DFT results

optB88-vdW//rev-vdW-DF2 run on reaction AlH3(N(CH3)3)* → AlH3* + N(CH3)3* on Rh(111) precovered with 1.9 acac per nm², 1.57 nm² cell, acac: acetylacetonate (remark: the same calculation in rev-vdW-DF2 missed its lab check on clean surfaces' barriers; the barrier may be too high, as the path starts above the reactants' lowest state; only an estimate, as no saddle converged) finished: energy of the transition state relative to the gas-phase reactant = -1.34 eV
optB88-vdW//rev-vdW-DF2 run on WCl₆* → WCl₅* + Cl* on W-precovered, Si-terminated tetragonal WSi₂(112) (18.5 W/nm²), lateral cell area: 1.24 nm² (remark: the same calculation in rev-vdW-DF2 missed its lab check on clean surfaces' barriers; the layer is metastable; only an estimate, as no saddle converged) finished: energy of the transition state relative to the gas-phase reactant = -5.61 eV
rev-vdW-DF2 run on IrCl₃* → IrCl₂* + Cl* on Ir(111) precovered with 21.3 B/nm², lateral cell area: 1.03 nm² (remark: this method missed its lab check on clean surfaces' barriers; the barrier may be too high, as the path starts above the reactants' lowest state; the saddle has no imaginary mode on a rigid slab; the surface itself rearranges; the search may have missed a lower arrangement of the layer) finished: energy of the transition state relative to the gas-phase reactant = -5.33 eV
optB88-vdW//rev-vdW-DF2 run on the reaction MoO2F2* → MoO2F* + F* on Mo(110) precovered with 10.7 CO per nm², 1.12 nm² cell (remark: the same calculation in rev-vdW-DF2 missed its lab check on clean surfaces' barriers; the barrier may be too high, as the path starts above the reactants' lowest state; the layer rearranges into a higher form than its reference, and a lower one may exist; any barrier to entering the layer is left out) finished: energy of the transition state relative to the gas-phase reactant = -0.86 eV
RPBE//rev-vdW-DF2 run on reaction MoF₅* → MoF₄* + F* on Si-terminated Mo₃Si(110) precovered with 14.8 F per nm², lateral cell area: 1.35 nm² (remark: the layer has a lower arrangement that the search missed; the surface itself rearranges; the layer rearranges into a higher form than its reference, and a lower one may exist; may include a further rebuilding of the surface; only an estimate, as no saddle converged) finished: energy of the transition state relative to the gas-phase reactant = 2.76 eV
r2SCAN+rVV10//rev-vdW-DF2 run on dissociation of adsorbed CH₃CH₂I into adsorbed CH₂CH₂I and H on CH₂CHCHCH₂-precovered Ru(0001) (2.0 CH₂CHCHCH₂ per nm²), lateral cell area: 1.02 nm² (remark: the same calculation in rev-vdW-DF2 missed its lab check on clean surfaces' barriers; any barrier to entering the layer is left out; the saddle is mainly another motion than the bond's breaking; further bonds break past the saddle; the top lies below the separated reactants or products) finished: energy of the transition state relative to the gas-phase reactant = -1.23 eV
optB88-vdW//rev-vdW-DF2 run on reaction Mo(N(CH3)2)4* → Mo(CH3NCH2)(N(CH3)2)3* + H* on Si-terminated tetragonal MoSi2(112) precovered with 6.1 Cl per nm², lateral cell area: 1.65 nm² (remark: the same calculation in rev-vdW-DF2 missed its lab check on clean surfaces' barriers; the surface itself rearranges; the layer rearranges into a higher form than its reference, and a lower one may exist; the search may have missed a lower arrangement of the layer; may include a further rebuilding of the surface; any barrier to entering the layer is left out) finished: energy of the transition state relative to the gas-phase reactant = -0.76 eV
optB88-vdW//rev-vdW-DF2 run on reaction CoCp(CO)2* → CoCp(CO)* + CO* on Co/Si-terminated CoSi(100) precovered with 6.4 Cl per nm², lateral cell area: 1.56 nm² (remark: the same calculation in rev-vdW-DF2 missed its lab check on clean surfaces' barriers; the barrier may be too high, as the path starts above the reactants' lowest state; any barrier to entering the layer is left out) finished: energy of the transition state relative to the gas-phase reactant = -0.38 eV
RPBE//rev-vdW-DF2 run on the reaction AlI3* → AlI2* + I* on Al/Ni-terminated NiAl(110) precovered with 3.0 (EtCp) per nm², 1.64 nm² cell (remark: the saddle has no imaginary mode on a rigid slab; any barrier to entering the layer is left out) finished: energy of the transition state relative to the gas-phase reactant = 1.13 eV
r2SCAN+rVV10//rev-vdW-DF2 run on the reaction SiCl3OCH3* → SiCl2OCH3* + Cl* on Si-terminated ZrSi2(021) (axes c < a < b) (remark: the same calculation in rev-vdW-DF2 missed its lab check; the saddle is mainly another motion than the bond's breaking) finished: energy of the transition state relative to the gas-phase reactant = -0.22 eV
rev-vdW-DF2 run on Al(C₂H₅)₃* → Al(C₂H₅)₂* + C₂H₅* on Al-terminated Al₃Ti(110) with 2.9 N(CH₃)₂ nm⁻² preadsorbed, lateral cell area: 1.4 nm² (remark: this method missed its lab check on clean surfaces' barriers; any barrier to entering the layer is left out) finished: energy of the transition state relative to the gas-phase reactant = -0.39 eV
r2SCAN+rVV10//rev-vdW-DF2 run on reaction Si3H8* → SiH3SiH2SiH2* + H* on Si-terminated IrSi(011) (axes b < a < c) precovered with 2.5 CH2CHCH2 per nm², lateral cell area: 1.57 nm² (remark: the same calculation in rev-vdW-DF2 missed its lab check on clean surfaces' barriers; the saddle has no imaginary mode on a rigid slab; the layer rearranges into a higher form than its reference, and a lower one may exist; any barrier to entering the layer is left out; the saddle is mainly another motion than the bond's breaking) finished: energy of the transition state relative to the gas-phase reactant = 0.21 eV
r2SCAN+rVV10//rev-vdW-DF2 run on bond-scission step SiI₃OCH(CH₂N(CH₃)₂)(CH₃)* -> SiI₂OCH(CH₂N(CH₃)₂)(CH₃)* + I* on Ni/Si-terminated NiSi(010) in the b < a < c axis setting (remark: the same calculation in rev-vdW-DF2 missed its lab check; it probably has a faster way to split) finished: energy of the transition state relative to the gas-phase reactant = -1.74 eV
RPBE//rev-vdW-DF2 run on MoOCl₃* → MoOCl₂* + Cl* on the Si-terminated Mo₅Si₃(110) surface (remark: the barrier may be too low, as DFT didn't follow the whole path) finished: energy of the transition state relative to the gas-phase reactant = -1.47 eV
RPBE//rev-vdW-DF2 run on reaction HCl* → Cl* + H* on Si-terminated MnP-type RhSi(011) (axes b < a < c) precovered with 8.8 Cl per nm², lateral cell area: 1.58 nm² (remark: the saddle has no imaginary mode on a rigid slab; any barrier to entering the layer is left out) finished: energy of the transition state relative to the gas-phase reactant = 1.20 eV
RPBE//rev-vdW-DF2 run on Cl transfer to the surface (NbCl₅* → NbCl₄* + Cl*) on the Si-terminated NbSi₂(101̄2) slab with a preadsorbed I layer of 5.2 atoms nm⁻², lateral cell area: 1.53 nm² (remark: any barrier to entering the layer is left out; only an estimate, as no saddle converged) finished: energy of the transition state relative to the gas-phase reactant = 0.62 eV